Calculated properties

TiSb2Rh9 (space group P-3m1) by r2SCAN => computed energy band gap 0.00 eV
ordered Mg0.5Cd0.25Hg0.25Te (space group P3m1), (0001)-plane biaxial strain: -1% by WC => computed energy band gap 0.64 eV
ZnCu2SiS2Se2 (space group Fmm2), under an applied pressure of 2 GPa by HSE06 => computed energy band gap 2.07 eV
ordered K0.5Na0.5CdBi (space group P4mm), at the lattice parameters of KNaMg2Bi2 by HSE06 => computed energy band gap 0.00 eV
lead tetrachloride (PbCl4) (space group I-42m) by DD-r2SCANH => computed energy band gap 5.25 eV
TlRb2NaCl6 (space group R-3) by HISS => computed energy band gap 4.08 eV
Cu2AgPd3 (space group P-3m1) by HSEsol+SOC => computed energy band gap 0.00 eV
manganese disilicide (MnSi2) (space group P6422), at the lattice parameters of VSi2 by HSE06 => computed energy band gap 0.00 eV
ZrSn2S4Se2 (space group P3m1) by LDA => computed energy band gap 0.36 eV
rutile germanium dioxide by revPBE0 => computed energy band gap 4.48 eV; vs measured: band gap 4.68 eV (rutile)
InGa7Sb8 (space group R3m) by HSE06 => computed energy band gap 0.47 eV
ordered KI0.25Cl0.25Br0.5 (space group I-4), (001)-plane biaxial strain: +0.75% by evGW0@r2SCAN => computed energy band gap 7.15 eV